First-principles data

Task: estimate the r2SCAN+rVV10 result for Im-3m Fe(100) on Fm-3m NaF(100).
Answer: d_min (film–substrate) 2.24 Å and interface dipole potential step ΔV 1.62 eV

Task: estimate the r2SCAN+rVV10 result for anti-ThCr2Si2-type La2BiO2(103) on rhombohedral CdCN2(11-20).
Answer: d_min (film–substrate) 2.20 Å and interface dipole potential step ΔV 0.0620 eV

Task: estimate the r2SCAN+rVV10 result for hexagonal Co(10-11) on orthorhombic AlGaN2(010) [wurtzite (10-10)].
Answer: d_min (film–substrate) 2.09 Å and interface dipole potential step ΔV 0.169 eV

Task: estimate the r2SCAN+rVV10 result for fluorite-type NiSi2(111) on cubic ZnS(111)A, fit 2.
Answer: d_min (film–substrate) 2.11 Å and interface dipole potential step ΔV -0.601 eV

Q: What does r2SCAN+rVV10 give for cubic CoSi2(110) on cubic SrO(100)?
A: The d_min (film–substrate) is 1.96 Å and the interface dipole potential step ΔV is 2.61 eV.

Task: estimate the r2SCAN+rVV10 result for monoclinic MoO2(010) on TiO2(100) (P42/mnm).
Answer: d_min (film–substrate) 1.79 Å and interface dipole potential step ΔV 0.551 eV

Q: What does r2SCAN+rVV10 give for rock-salt LiI(110) on cuprite Cu2O(110)?
A: The d_min (film–substrate) is 1.84 Å and the interface dipole potential step ΔV is 0.205 eV.

Task: estimate the r2SCAN+rVV10 result for P4/mmm MnPt(001) on Fm-3m MgO(100).
Answer: d_min (film–substrate) 2.23 Å and interface dipole potential step ΔV 3.08 eV

Q: What does r2SCAN+rVV10 give for cubic BaSe(100) on cubic SiC2N4(100)?
A: The d_min (film–substrate) is 2.31 Å and the interface dipole potential step ΔV is -3.01 eV.

Task: estimate the r2SCAN+rVV10 result for hexagonal La(0001) on cubic MgAl2O4(111).
Answer: d_min (film–substrate) 2.35 Å

Q: What does r2SCAN+rVV10 give for orthorhombic BaAu2P4(001) on orthorhombic Zn2SnO4(100) [spinel (110)]?
A: The d_min (film–substrate) is 1.67 Å.

Q: What does r2SCAN+rVV10 give for fcc Au(100) on tetragonal ZnGa2S4(100), fit 2?
A: The d_min (film–substrate) is 2.40 Å and the interface dipole potential step ΔV is -0.874 eV.

Q: What does r2SCAN+rVV10 give for hexagonal Cr2AlC(0001) on cubic BAs(110)?
A: The d_min (film–substrate) is 2.03 Å and the interface dipole potential step ΔV is -0.267 eV.

Task: estimate the r2SCAN+rVV10 result for 1T'-MoTe2(001) on cubic CaSe(100), fit 2.
Answer: d_min (film–substrate) 3.47 Å and interface dipole potential step ΔV 0.210 eV

Task: estimate the r2SCAN+rVV10 result for cubic NaCl(100) on SiO2(110) (I-42d), fit 2.
Answer: d_min (film–substrate) 2.08 Å

Q: What does r2SCAN+rVV10 give for CrB-type NiB(110) on tetragonal WO3(001)?
A: The d_min (film–substrate) is 1.40 Å and the interface dipole potential step ΔV is -1.58 eV.